Calculated properties

crystal; space group; system; functional; remark; result
antiparallel bilayer of GaSe-type InS on ZrSe2 sliding from AbC AccA to AbC BaaB stacking; -; sites lettered from the bottom, anions in capitals, strained to a common lattice; rev-vdW-DF2; not checked against measurements; "unit cell length a 3.823 Å; change in the electrostatic potential rise from the vacuum below to the vacuum above -59.1 mV; switchable 2D sheet polarization (half the size of the change in dipole per area normal to the plane) 0.262 pC/m"
a-InGaZnO (In:Ga:Zn = 1:3:6); -; "Zn atom (bonded to 4 O; 2.72 Å from the defect) at an O vacancy (charge 0; the missing O was bonded to 1 Ga and 3 Zn; nearest metals Ga at 1.6 Å, Zn at 1.7 Å, Zn at 1.8 Å, Zn at 2.7 Å and Zn at 3.0 Å)"; r²SCAN; "such values missed their lab check; a learned potential made the glass"; "⁶⁷Zn quadrupole coupling constant (C_Q) 27.3 MHz; asymmetry ηQ of the quadrupole coupling tensor 0.69"
(Li, Al) co-doped layered hexagonal ZnO with 25% Li and 25% Al on the cation sites, layers held flat; -; stress-free, one quasi-random Zn24Li12Al12O48 cell; HSE06 on r²SCAN+rVV10 geometries; not checked against measurements; "valence band top measured from that of the wurtzite phase, using anion alignment 0.31 eV; conduction-band offset relative to the wurtzite phase, aligned at the anions 0.11 eV"
C; Fd-3m; Ce on C's site, neutral; HSE06 (partly with r²SCAN force constants) + T-matrix; "not checked against measurements; from a small supercell, whose images affect the defect strongly"; lowest phonon scattering resonance frequency (sharp or broad) from phase-shift analysis 4.0 THz
NH-terminated TiN(111) with NH at every N site of the next layer; -; reaction N-H* + Sn(NMe2)4 → N-Sn(NMe2)3* + HNMe2 (first ligand exchange), 0.93 nm² cell; r²SCAN+rVV10; -; zero-point vibrational contribution to the energy of reaction, from isolated reactants to isolated products 0.02 eV
SiH₂I₂ on CoSi(100) (Co/Si termination) precovered by N,N′-diisopropylacetamidinate at 1.3 per nm²; -; 1.56 nm² cell, iPr-amd: N,N'-diisopropylacetamidinate; RPBE//rev-vdW-DF2; the same calculation in rev-vdW-DF2 missed its lab check on clean surfaces; surface binding energy of the adsorbate, Eb (negative if bound) -0.20 eV
Re diffusion along the Σ7 (21-30)[0001] symmetric tilt grain boundary in hcp Ru; -; -; GGA-PBEsol; "the same calculation in r2SCAN missed its lab check; may depend on the cell's width"; "activation energy difference relative to bulk diffusion, along the easiest direction -2.95 eV; effective boundary activation energy with segregation, Qgb + E_seg, minus the bulk activation energy (lowest-Q direction) -3.13 eV"
antiferrodistortive strontium titanate; -; Ir dopant on a Ti site, charge +1, spin 1, about C1 symmetry, nucleus: Ir with 6 O at 1.88 to 1.98 Å, part of the defect and with the most spin; PBEsol on HSE06 geometries; some of the distortion may be the host's own; Voronoi spin population of the atom 0.979 electrons
a Si dangling bond (backed by three Si) near the interface of HfO2 on Si(001); -; 0.6 Å into the Si from interface 1, the upper (001) face of Si against HfO2, total charge -1, reaction: Si-H + H in a bond of the channel → bare Si + H2; HISS + transition-state theory with a kT/h prefactor; "one path at one site in one model; the products have a lower arrangement; the same calculation in HSE06 missed its lab check"; "log10 kr (s⁻¹, ZPE-corrected, T = 125 °C) 3.3; log10 kr (s⁻¹, ZPE-corrected, T = 400 °C) 7.5"
Ga dangling bond (backed by three N) after H addition, near the Si₃N₄/GaN(11̄00) interface; -; 0.6 Å into the GaN from interface 1; r²SCAN; "one site in one model; a lower structure may be missing; not checked against measurements"; ΔE(passivation) with H₂ molecules as the source or sink of atoms, for εF at midgap in GaN (negative values exothermic) 0.56 eV
amorphous indium-gallium oxide (1:2 In:Ga); -; "O atom (bonded to 1 In and 2 Ga; 3.51 Å from the defect) (the higher in coupling of 2 such) at an O vacancy (charge +2; the missing O was bonded to 2 In and 1 Ga; nearest metals In at 1.6 Å, Ga at 2.6 Å, In at 2.6 Å, Ga at 3.1 Å and Ga at 3.6 Å)"; r²SCAN; "such values missed their lab check; a learned potential made the glass; includes a lasting rearrangement of the glass"; "¹⁷O quadrupolar coupling constant C_Q 4.69 MHz; asymmetry ηQ of the quadrupole coupling tensor 0.45"
single Ag adatom at a square-microfacet (A-type) step on the Pd(111) surface; -; -; transition-state theory on RPBE with PBEsol's prefactor; "the same calculation in r2SCAN+rVV10 missed its lab check on barriers; the slab's magnetism may be an artefact"; "Γ_hop per path for step descent at 25 °C 4.7e+06 s⁻¹; Γ_hop per path for step descent at 100 °C 6e+07 s⁻¹; Γ_hop per path for step descent at 250 °C 1.1e+09 s⁻¹; Γ_hop per path for step descent at 400 °C 5.5e+09 s⁻¹"
amorphous indium-zinc oxide (1:5 In:Zn); -; "Zn atom (with a share of the trapped electrons; neighbours O at 1.98, 2.05 and 2.12 Å; nearest metal Zn at 2.37 Å; 2.39 Å from the defect) at interstitial H (charge -1; as a hydroxyl; nearest metals Zn at 2.4 Å, Zn at 2.5 Å, Zn at 2.7 Å, Zn at 2.8 Å and Zn at 2.8 Å)"; LAK ΔSCF on r²SCAN geometries; "not checked against measurements; a learned potential made the glass; it may ionize in a larger cell; metals trap two of the electrons, and in HSE06 such forms are almost never as stable as charge +1; without the cell's charged background, about 0.2 eV higher per unit of positive charge"; Zn 2p binding energy relative to the average for zinc in the defect-free film -0.05 eV
a-InGaZnO (In:Ga:Zn = 3:1:2); -; "Zn atom (bonded to 4 O; 3.58 Å from the defect) at an O vacancy (charge 0; the missing O was bonded to 3 In and 1 Ga; nearest metals In at 1.9 Å, In at 2.1 Å, In at 2.3 Å, Ga at 2.9 Å and Zn at 3.3 Å)"; LAK on r²SCAN geometries; "such values missed their lab check; a learned potential made the glass"; ⁶⁷Zn quadrupole coupling constant (C_Q) 13.4 MHz
amorphous indium-gallium oxide (2:1 In:Ga); -; "In atom (neighbours O at 2.07, 2.11, 2.15, 2.15 and 2.16 Å; nearest metal Ga at 3.03 Å; 2.21 Å from the defect) at an O vacancy (charge +2; the missing O was bonded to 4 In; nearest metals In at 2.2 Å, In at 2.4 Å, In at 2.6 Å, In at 2.7 Å and In at 3.5 Å)"; HSE06 on r²SCAN geometries; "such values missed their lab check, which had only other elements; a learned potential made the glass"; "¹¹⁵In quadrupolar coupling constant C_Q 294 MHz; asymmetry ηQ of the quadrupole coupling tensor 0.68"
bare amorphous Al2O3; -; "etch step *AlCl2 + HCl(g) → *AlCl2-Cl + H (on 1 O) (HCl splitting its H-Cl bond; once the site has reacted with 2 HCl), at a site with one Al that starts bonded to O at 1.84, O at 1.87, O at 1.90, Cl at 2.12 and Cl at 2.39 Å, 1.11 nm² cell"; HSE06-D3(BJ)//r²SCAN+rVV10; "not checked against measurements; a barrierless path may exist; a higher saddle may lie on the way; a lower path may exist; one patch of a glass that a learned potential made"; "activation energy from the adsorbed state 0.62 eV; barrier height relative to the separated reactants -0.10 eV; backward activation energy Ea,b 0.64 eV"
bare rutile SnO2(110); -; ordered monolayer of the alcohol C4H10O (R-OH → RO* + H*, R = butyl, H* on a surface anion), 3.11 molecules per nm², 2 per cell; optB88-vdW on rev-vdW-DF2 geometries; "not checked against measurements; sensitive to the slab's thickness"; energy change per molecule on reaction of the gas with the uncoated surface (negative if energy is released) -2.16 eV
nickel monosilicide; Pnma, No. 62; interstitial hydrogen paired with off-centre substitutional oxygen on the nickel site, MnP type structure, 96-site supercell, 2.32 Å apart, sharing no host neighbours, H beside 1 Ni and 1 Si, O beside 3 Si; RPBE on rescaled r²SCAN geometries; "not checked against measurements; may include binding to the vacancy beside O"; binding energy (positive for attraction) 0.379 eV
the gas-phase ligand exchange YCl3 + SiH(CH3)3 → YHCl2 + SiCl(CH3)3; -; -; collision-limit rate theory on CCSD(T)//ωB97X-D3(BJ); "not checked against measurements; no saddle was found, and the real rate may be far lower"; "log10 k∞ at 100 °C (upper limit, k∞ in cm³ molecule⁻¹ s⁻¹) -25.9; log10 k∞ at 200 °C (upper limit, k∞ in cm³ molecule⁻¹ s⁻¹) -22.2; log10 k∞ at 300 °C (upper limit, k∞ in cm³ molecule⁻¹ s⁻¹) -19.7; log10 k∞ at 400 °C (upper limit, k∞ in cm³ molecule⁻¹ s⁻¹) -18.0"
zinc-blende GaAs; F-43m; O on As's site next to S on As's site, charge +1, spin 1/2, about Cs symmetry, nucleus: Ga with 4 As at 2.45 Å, 4.08 Å from the atom with the most spin, mean of 2 alike; HSE; "this charge is never the stable one; the isotropic part lacks core polarization"; "smallest-magnitude principal value of the ⁶⁹Ga hyperfine tensor 73.0 MHz; intermediate-magnitude principal value of the ⁶⁹Ga hyperfine tensor 74.7 MHz; largest-magnitude principal value of the ⁶⁹Ga hyperfine tensor 92.6 MHz"
copper; Fm3̄m, No. 225; gold as a solute on the (111) face, unreconstructed, with the B step (close-packed, with a triangular microfacet), on the vicinal (332) surface with terraces 11.7 Å wide, one Au per 7.6 Å of step; r²SCAN+rVV10 on rescaled PBEsol geometries; this method missed its lab check; "step binding energy (most stable step site vs. most stable terrace site, positive if the step is favored) 0.06 eV; change in step formation energy per unit length when Au moves from a terrace site to a step site -8 meV/Å; log10 of the step-to-terrace site occupancy ratio (most stable site of each, dilute Boltzmann estimate at 25 °C) 1.0; log10 of the step-to-terrace site occupancy ratio (most stable site of each, dilute Boltzmann estimate at 200 °C) 0.6; log10 of the step-to-terrace site occupancy ratio (most stable site of each, dilute Boltzmann estimate at 400 °C) 0.4"
reaction Mo(acac)3(g) + 5/4 CH3CH2OH(g) → Mo(s) + 7/2 CH3CCC(CH3)O(g) + 15/4 H2O(g); -; acac: acetylacetonate; RPBE//rev-vdW-DF2; this method missed its lab check, putting depositions too far uphill; "E_elec(products) − E_elec(reactants) 6.87 eV; Gibbs free energy of reaction at 200 °C and 1 bar partial pressure of each gas 1.93 eV; Gibbs free energy of reaction at 300 °C and 1 bar partial pressure of each gas 0.97 eV; Gibbs free energy of reaction at 400 °C and 1 bar partial pressure of each gas 0.03 eV"
monoclinic hafnium oxide; P2₁/c, No. 14; Nb dopant on a Hf site neighboring a Ba dopant on a Hf site, charge 0, spin 1/2, about C1 symmetry, nucleus: Nb with 7 O at 1.82 to 2.28 Å, part of the defect, 4.68 Å from the atom with the most spin; PBEsol on HSE06 geometries; this charge is never the stable one; Voronoi spin population of the atom 0.000 electrons
adsorbate-free hexagonal La₂O₃(0001); -; "C atom (bonded to H and 2 C, and to La of the surface; one of 2 alike) of intact adsorbed aniline, coverage 0.83 per nm²"; r²SCAN on r²SCAN+rVV10 geometries; a little less sure, as it converged slowly; "Bader atomic charge q(C) in the core-hole final state, hole charge counted -1.26 e; number of electrons gained by the adsorbate on core-hole formation from Bader analysis, which overestimates the charge transfer 0.15"